Computed values

* single Cu adatom at an Bi-substituted A-type step of Cu(111), with every second edge atom replaced by Bi: r2SCAN+rVV10 (remark: this method missed its lab check on barriers; the adatom is metastable, as it's lower once it enters or rearranges the surface; the added element's arrangement is assumed) Ea for hopping on the upper terrace 0.081 eV, activation energy for adatom hopping along the foot of the step 0.253 eV, activation energy for hopping down over the step edge, starting at the upper edge 0.933 eV, excess energy of the hop-down transition state over the terrace-hop transition state 0.852 eV, step-descent barrier by exchange, from the upper step edge 0.453 eV, additional step-edge barrier for exchange descent, taken as descent saddle energy minus terrace saddle energy 0.373 eV
* lone iridium adatom at a B step on Ir(111) whose edge has zinc in every second site: GGA-PBEsol (remark: the same calculation in r2SCAN+rVV10 missed its lab check on barriers; the adatom is metastable, as it's lower once it enters or rearranges the surface; the added element's arrangement is assumed) Ea for hopping on the upper terrace 0.418 eV, activation energy for adatom hopping along the foot of the step 0.707 eV, activation energy for hopping down over the step edge, starting at the upper edge 1.190 eV, excess energy of the hop-down transition state over the terrace-hop transition state 0.474 eV, step-descent barrier by exchange, from the upper step edge 0.286 eV, additional step-edge barrier for exchange descent, taken as descent saddle energy minus terrace saddle energy -0.430 eV
* a single Ru adatom at an A step (with a square microfacet), with Ge in every third site of its edge, of Ru(0001): RPBE (remark: the same calculation in r2SCAN+rVV10 missed its lab check on barriers; functionals disagree on its spin; the added element's arrangement is assumed) Ea for hopping on the upper terrace 0.679 eV, activation energy for adatom hopping along the foot of the step 1.374 eV, activation energy for hopping down over the step edge, starting at the upper edge 0.791 eV, excess energy of the hop-down transition state over the terrace-hop transition state 0.315 eV, step-descent barrier by exchange, from the upper step edge 0.388 eV, additional step-edge barrier for exchange descent, taken as descent saddle energy minus terrace saddle energy -0.089 eV
* lone rhodium adatom at a B step on Rh(111) whose edge has bismuth in every second site: RPBE (remark: the same calculation in r2SCAN+rVV10 missed its lab check on barriers; the added element's arrangement is assumed) Ea for hopping on the upper terrace 0.167 eV
* single Pt adatom at a close-packed step on the Mo(110) surface: RPBE (remark: the same calculation in r2SCAN+rVV10 missed its lab check on barriers) Ea for hopping on the upper terrace 0.528 eV, activation energy for adatom hopping along the foot of the step 0.386 eV, activation energy for hopping down over the step edge, starting at the upper edge 0.565 eV, excess energy of the hop-down transition state over the terrace-hop transition state 0.151 eV, step-descent barrier by exchange, from the upper step edge 0.891 eV, additional step-edge barrier for exchange descent, taken as descent saddle energy minus terrace saddle energy 0.477 eV